1. Mg3Zn5S4Se4 in Pm: DFT (PBEsol) effective mass of electrons 0.16 m0
2. In1 N8 Sc1 Y6 in #12: DFT (PBEsol) effective mass of electrons 0.26 m0
3. HfGeO4 in Pmmm, at 5 GPa: rSCAN effective mass of electrons 0.32 m0
4. Al2 La1 O6 Y1 in #123: vdW-DF-cx effective mass of electrons 0.50 m0
5. H3 N1 O6 Sr2 in #189: r2SCAN meta-GGA effective mass of electrons 2.48 m0
6. Ge4 S1 Se3 in #6, -0.8% biaxial strain in the (001) plane: rev-vdW-DF2 (remark: doubtful: the k-points may have missed a band edge, or a crossing of bands) effective mass of electrons 0.23 m0
7. Mg1 S4 Se1 Zn4 in #160: DFT (PBEsol) effective mass of electrons 0.16 m0
8. C2 O6 Sn1 in #21: DFT (PBE) effective mass of electrons 0.63 m0
9. SiSn2GeO8 in Cmm2: TASK effective mass of electrons 0.30 m0
10. Ba3 O5 Ti1 in #140: DFT (PBEsol) effective mass of electrons 1.35 m0
11. Na1 Nb1 O2 S1 in #123: DFT (PBEsol) (remark: doubtful) effective mass of electrons 0.24 m0
12. cesium scandium double molybdate in #164, +1% uniaxial strain along [1-100], other dimensions held: DFT (PBE) effective mass of electrons 1.18 m0